Crystal; Space group; Case; Functional; Remark; Result
C5H10N2Te2; C2/c; at a pressure of 2 GPa; r2SCAN+D3(BJ); -; hole mass (harmonic mean over directions) 0.828 m_e
CsRbLaRuO6; F-43m; -; BLYP; -; density of states within about 0.2 eV of the Fermi level 0.568 states/eV per atom
MgCd4STe4; I-4m2; -; vdW-DF3-opt1; -; volume 32.3 Å³/atom
NbIrCo2; Amm2; +2% uniaxial strain along [010], other dimensions held; DFT-PBEsol; -; "density of states within about 0.2 eV of the Fermi level 0.846 states/eV per atom; energy relative to the unstrained cell 7.034 meV/atom; uniaxial stress, positive in tension 8.988 GPa"
ZrVW; Imma; +2.4% uniaxial strain along [001]; DFT (r2SCAN); -; "density of states within about 0.2 eV of the Fermi level 1.196 states/eV per atom; energy relative to the unstrained cell 3.324 meV/atom; uniaxial stress, positive in tension 2.826 GPa"
PbGe3Te4; R-3m; -; MACE-MPA-0 (machine-learned potential); -; volume 29.1 Å³/atom
SrMgZnSi2; P42/mmc; -; DFT (LDA); -; calculated band gap 0.00 eV
Sc6PtSe2; P-62m; -; DFT (LDA); -; density of states within about 0.2 eV of the Fermi level 1.225 states/eV per atom
LaYTa2O8; P2; -; HSEsol; -; "onset of strong absorption (10 per μm) 5.985 eV; reflectance at 589 nm 12.21 %; refractive index at 589 nm 2.074; extinction coefficient at 589 nm 0.000; refractive index at 193 nm 2.966; extinction coefficient at 193 nm 0.513"
Yb2PdAuSb2; P-4m2; -; SevenNet-l3i5 (machine-learned potential); -; "elastic constant C44 19.15 GPa; Poisson's ratio (Hill average) 0.362; longitudinal speed of sound in a polycrystal 3.154 km/s; transverse speed of sound in a polycrystal 1.465 km/s; elastic Debye temperature 168.2 K"
Si5Se7; C2/m; -; PET-OMat-S (machine-learned potential); doubtful: it relaxed to a cell whose proportions differ from the given one's by over 8%; lowest optical phonon at the zone centre (negative if imaginary) 28.80 cm⁻¹
PtNi7; P-6m2; -2.4% biaxial strain in the (0001) plane; DFT (r2SCAN); -; "lattice constant a 4.897 Å; lattice constant c 4.210 Å; density 11.51 g/cm³; mean distance to the nearest neighbour 2.429 Å; shortest distance from Pt to its first shell of neighbours 2.448 Å; longest distance from Pt to its first shell of neighbours 2.550 Å"